Calculated properties

crystal	method	remark	log10 of the forward rate coefficient in s⁻¹ at 200 °C	log10 of the forward rate coefficient in s⁻¹ at 300 °C	log10 of the forward rate coefficient in s⁻¹ at 400 °C	log10 k_b (s⁻¹ per site, unit coverages) at 300 °C
the reaction SiF3* → SiF2* + F* on Ni/Si-terminated NiSi(111)	harmonic transition-state theory on RPBE//rev-vdW-DF2	-	3.6	5.1	6.2	3.2
the reaction cyclo[C(CH(CH3)2)CHCC(CH3)(O)CHCH]* → cyclo[C(CH(CH2)(CH3))CHCC(CH3)(O)CHCH]* + H* on Ru(10-15)	harmonic transition-state theory on r2SCAN+rVV10//rev-vdW-DF2	the same calculation in rev-vdW-DF2 missed its lab check on barriers	10.3	10.8	11.1	6.0